First-principles data

With GGA-PBE, we obtain for Sr₂VSnS₆ (space group P-3m1) (under 6 GPa pressure) a net spin moment of 0.10 Bohr magnetons per atom.
Calculations on Fe₆PdNi (space group P4/mmm) with r²SCAN yield a net spin moment of 2.31 Bohr magnetons per atom.
Calculations on FePdCo2 (space group I4/mmm) (+2.4% biaxial strain in the (001) plane, other dimensions held) with r²SCAN yield a net spin moment of 1.79 Bohr magnetons per atom.
Calculations on CdMnTe₂ (space group Cm) (+2.25% shear, axes [100] and [010]) with HSEsol yield a net spin moment of 0.00 Bohr magnetons per atom.